Q: What does MS1 give for a nitrogen atom occupying a boron lattice site (N_B) in MnB2 (manganese diboride) (P6/mmm) (1 out of 16) (remark: doubtful: it includes the strain energy of another functional's geometry)?
A: The substitution energy is 2.7 eV.

Q: What does DFT (PBEsol) give for a lead atom occupying an indium lattice site (Pb_In) in In2ZnBa4 (I4/mmm) (1 out of 8)?
A: The substitution energy is -0.5 eV.

Task: estimate the hybrid DFT (HSE06) result for a palladium atom occupying a copper lattice site (Pd_Cu) in Cu2GeTe3 (copper germanium telluride) (Cm) (1 out of 10) (remark: doubtful: it includes the strain energy of another functional's geometry).
Answer: substitution energy 0.2 eV

Q: What does DFT (r2SCAN) give for Sn substituting for Pb in Rb2ThPbS4 (P2/m) (1 in 4)?
A: The substitution energy is 0.6 eV.

Q: What does r2SCAN+SOC give for Sn substituting for In in Ti2InN (P63/mmc) (1 in 8)?
A: The substitution energy is 0.1 eV.

Q: What does MACE-MPA-0 (machine-learned potential) give for a zinc atom occupying an aluminum lattice site (Zn_Al) (site 1 of 2) in AlCoTi (P63/mmc) (1 out of 12)?
A: The substitution energy is 0.4 eV.

Q: What does hybrid DFT (HSE06) give for Ag substituting for Cu (site 3 of 4) in MgY3Cu8 (Cm) (1 in 24)?
A: The substitution energy is 0.0 eV.

Task: estimate the PET-OMat-S (machine-learned potential) result for Ir substituting for Pd in Ba4PdP2 (I-42d) (1 in 4).
Answer: substitution energy 1.6 eV

Q: What does hybrid DFT (HSE06) give for a nitrogen atom occupying an oxygen lattice site (N_O) in double perovskite UMgBa2O6 (1 out of 18) (remark: doubtful: it includes the strain energy of another functional's geometry)?
A: The substitution energy is 5.7 eV.

Q: What does DFT (LDA) give for a lead atom occupying a silver lattice site (Pb_Ag) in Al7AgCa2 (P4mm) (1 out of 4) (remark: doubtful: it includes the strain energy of another functional's geometry)?
A: The substitution energy is 1.1 eV.

Task: estimate the DFT (r2SCAN) result for a beryllium atom occupying a gallium lattice site (Be_Ga) in gallium antimonide-I (1 out of 16) (remark: doubtful).
Answer: substitution energy 0.6 eV

Q: What does r2SCAN+D4 give for a potassium atom occupying a cesium lattice site (K_Cs) (10-fold site) in CsPH (P1) (1 out of 12)?
A: The substitution energy is 0.2 eV.

Q: What does DFT (PBEsol) give for a carbon atom occupying a germanium lattice site (C_Ge) (site 7 of 7) in SnSi6Ge7 (Cm) (1 out of 21)?
A: The substitution energy is 1.3 eV.

Q: What does PET-OMAD-S (machine-learned potential) give for a zirconium atom occupying a scandium lattice site (Zr_Sc) (8-fold site) in AgPdPt2Sc4 (R-3m) (1 out of 16)?
A: The substitution energy is 0.6 eV.

Q: What does DFT (PBEsol) give for a zinc atom occupying an aluminum lattice site (Zn_Al) in AlNi7 (Fm-3m) (1 out of 4)?
A: The substitution energy is 1.1 eV.

Q: What does hybrid DFT (HSE06) give for a silver atom occupying a bismuth lattice site (Ag_Bi) in BiInAu4Sb2 (I4/mmm) (1 out of 4) (remark: doubtful)?
A: The substitution energy is 0.5 eV.